| crystal | symmetry | case | theory | remark | result |
|---|---|---|---|---|---|
| InNaSe2 | I-42d | (110) slab | DFT (r2SCAN) | - | adsorption energy of intact H2 (r²SCAN) -0.09 eV |
| Hf5Sb3 | P63/mcm | - | DFT (r2SCAN) | - | net spin moment 0.0 Bohr magnetons per atom |
| anti-NiAs-type NbN | - | interstitial chlorine (Cl_i) | DFT (r2SCAN) | - | change in the cell's net magnetic moment due to a single chlorine interstitial 0.00 μB |
| In2CuPS2 | I-4m2 | - | hybrid DFT (HSE06) | - | formation energy per atom -0.5 eV atom⁻¹ |
| CoCaSi2O6 | C2/c | - | r2SCAN+U | - | shear modulus 64 GPa; modulus of elasticity 163 GPa |
| La4AgO7 | C2/m | - | r2SCAN+rVV10 | - | volumetric mass density 6.89 g/cm³; energy above the convex hull of competing phases 12 meV/atom; cohesive energy per atom 6.51 eV atom⁻¹; N(E_F) 0.05 per eV per atom |
| ZnBaGe | P63/mmc | - | DFT (r2SCAN) | - | net spin moment 0.0 Bohr magnetons per atom |
| hexagonal YGaO3 | P63cm | - | hybrid DFT (HSE06) | - | calculated min. direct gap 4.76 eV; calculated band gap with SOC 4.74 eV |
| Cd11MoAs24 | P2 | - | hybrid DFT (HSE06) | - | calculated band-gap energy 0.4 eV |
| HfTbON | R3m | - | DFT (r2SCAN) | - | shear modulus 104 GPa; modulus of elasticity 264 GPa |
| IrBa6O2 | C2/c | - | DFT (r2SCAN) | - | site magnetic moment (max.) 0.02 μB; volume magnetization μ_0M 0.02 T; unsigned degree of spin polarisation at E_F 10 % |
| Zn7CdSe8 | F-43m | (210) slab | DFT (r2SCAN) | perhaps lowered by a distortion | E_surf 0.7 J/m2 |